According to r²SCAN+rVV10, a Si atom (in C3H9Si; bonded to 3 C, and to 2 Cu of the surface) of the adsorbed product of the step SiMe3(NMe2) → SiMe3* + NMe2* on bare Cu(111) surface (at a coverage of 1.14/nm²) (remark: the product may have lower forms) has a shortest bond length Si-C of 1.89 Å, a longest bond length Si-C of 1.90 Å, a shortest bond length Si-Cu (to the surface) of 2.48 Å, a longest bond length Si-Cu (to the surface) of 2.59 Å and a height above the adsorbate-free surface's top heavy atom of 2.2 Å.
At the r²SCAN+rVV10 level, a Si atom (bonded to 3 C and N) of intact adsorbed trimethyl(pyrrolidino)silane on dried amorphous SiO2, with strained, exposed Si and 1.4 free OH per nm² (coverage 0.69 per nm²) (remark: one small patch, and a learned potential made the glass; the surface is metastable, as it has a lower form) shows a shortest bond length Si-C of 1.86 Å, a longest bond length Si-C of 1.87 Å, a bond length Si-N of 1.86 Å and a height above the adsorbate-free surface's top heavy atom of 1.0 Å.
At the r²SCAN+rVV10 level, a Si atom (in C4H11NSi; bonded to 2 C and N, and to N of the surface) of reacted SiMe3(NMe2) (split into C4H11NSi (on N and Si), H (on N) and CH3 (on Si)) on adsorbate-free β-Si3N4(0001) (at a coverage of 0.67/nm²) (remark: the surface is metastable, as it has a lower form; other products may be lower) shows a shortest bond length Si-C of 1.89 Å, a longest bond length Si-C of 1.95 Å, a bond length Si-N of 1.89 Å, a bond length Si-N (to the surface) of 1.79 Å and a height above the adsorbate-free surface's top heavy atom of 1.2 Å.
According to r²SCAN+rVV10, a Si atom (bonded to 3 C and Cl) of intact adsorbed SiMe3Cl on adsorbate-free Si(100) with buckled Si-Si dimers in a p(2×2) arrangement (at a coverage of 0.85/nm²) (remark: at best metastable, as a reacted form is lower) has a shortest bond length Si-C of 1.85 Å, a longest bond length Si-C of 1.86 Å, a bond length Si-Cl of 2.17 Å and a height above the adsorbate-free surface's top heavy atom of 3.4 Å.
According to r²SCAN+rVV10, a Si atom (in C3H9Si; bonded to 3 C, and to N of the surface) of the adsorbed product of the step SiMe3(NMe2) → SiMe3* + NMe2* on bare AlN(10-10) (coverage 1.08 per nm²) (remark: the product may have lower forms) has a shortest bond length Si-C of 1.87 Å, a longest bond length Si-C of 1.95 Å, a bond length Si-N (to the surface) of 1.77 Å and a height above the adsorbate-free surface's top heavy atom of 1.9 Å.
According to r²SCAN+rVV10, a surface Si atom (bonded to 3 C, and to O and Ru of the adsorbate; 0.1 Å above the adsorbate-free surface's top heavy atom; one of 2 alike) beside reacted RuO4 (split into ORu (on C and Si) and 3 × OH (with H from the slab, on Si)) on (0001) face of SiC (4H polytype) in which every outermost silicon atom carries one hydrogen atom (at a coverage of 1.02/nm²) (remark: other products may be lower) has a shortest bond length Si-C of 1.87 Å, a longest bond length Si-C of 2.00 Å, a bond length Si-O (to the adsorbate) of 1.76 Å and a bond length Si-Ru (to the adsorbate) of 2.33 Å.
According to r²SCAN+rVV10, a Si atom (in C3H9Si; bonded to 3 C, and to O of the surface) of reacted SiMe3Cl (split into C3H9Si (on O) and Cl (on Mo)) on Mo(110)-(2×1)-O (θ = 1/2, 3-fold hollow sites) (at a coverage of 0.89/nm²) (remark: other products may be lower) has a shortest bond length Si-C of 1.85 Å, a longest bond length Si-C of 1.86 Å, a bond length Si-O (to the surface) of 1.72 Å and a height above the adsorbate-free surface's top heavy atom of 2.0 Å.
At the r²SCAN+rVV10 level, a Si atom (bonded to 3 C and Cl) of intact adsorbed SiMe3Cl on clean NiSi(010) surface (indexed in Pnma with b as the shortest axis) (at a coverage of 0.89/nm²) (remark: the thin slab distorts; the surface is metastable, as it has a lower form; at best metastable, as a reacted form is lower) shows a shortest bond length Si-C of 1.85 Å, a longest bond length Si-C of 1.86 Å, a bond length Si-Cl of 2.13 Å and a height above the adsorbate-free surface's top heavy atom of 3.8 Å.
According to r²SCAN+rVV10, a Si atom (in C3H9Si; bonded to 3 C, and to O of the surface) of the adsorbed product of the step O-H* + SiMe3(NMe2) → O-SiMe3* + HNMe2 on amorphous HfO2 surface at a coverage of 6.7 OH per nm² (at a coverage of 0.84/nm²) (remark: one small patch, and a learned potential made the glass; the product may have lower forms) has a shortest bond length Si-C of 1.87 Å, a longest bond length Si-C of 1.88 Å, a bond length Si-O (to the surface) of 1.63 Å and a height above the adsorbate-free surface's top heavy atom of 1.0 Å.
According to r²SCAN+rVV10, a Si atom (in C3H9Si; bonded to 3 C, and to Si of the surface) of reacted SiMe3Cl (split into C3H9Si (on Si and Ti) and Cl (on Ti)) on bare TiSi2 (001) substrate (C54 phase) (at a coverage of 0.64/nm²) (remark: the thin slab distorts; the surface is metastable, as it has a lower form; other products may be lower) has a shortest bond length Si-C of 1.88 Å, a longest bond length Si-C of 1.90 Å, a bond length Si-Si (to the surface) of 2.36 Å and a height above the adsorbate-free surface's top heavy atom of 2.4 Å.
According to r²SCAN+rVV10, a Si atom (in C3H9Si; bonded to 3 C, and to O of the surface) of reacted SiMe3Cl (split into C3H9Si (on O) and Cl (on Mg)) on clean MgO(100) (at a coverage of 0.71/nm²) (remark: other products may be lower) has a shortest bond length Si-C of 1.86 Å, a longest bond length Si-C of 1.87 Å, a bond length Si-O (to the surface) of 1.69 Å and a height above the adsorbate-free surface's top heavy atom of 2.2 Å.
At the r²SCAN+rVV10 level, a Si atom (in C3H9Si; bonded to 3 C, and to N of the surface) of the adsorbed product of the step SiMe3(NMe2) → SiMe3* + NMe2* on clean TiN(100) (at a coverage of 0.86/nm²) (remark: the product may have lower forms) shows a shortest bond length Si-C of 1.88 Å, a longest bond length Si-C of 1.89 Å, a bond length Si-N (to the surface) of 1.75 Å and a height above the adsorbate-free surface's top heavy atom of 2.0 Å.
At the r²SCAN+rVV10 level, a Si atom (in C3H9Si; bonded to 3 C, and to O of the surface) of reacted SiMe3(NHSiMe3) (split into C3H9Si (on O) and C3H10NSi (on Zr)) on bare monoclinic ZrO2(-111) (coverage 0.75 per nm²) (remark: other products may be lower) shows a shortest bond length Si-C of 1.86 Å, a longest bond length Si-C of 1.88 Å, a bond length Si-O (to the surface) of 1.66 Å and a height above the adsorbate-free surface's top heavy atom of 1.8 Å.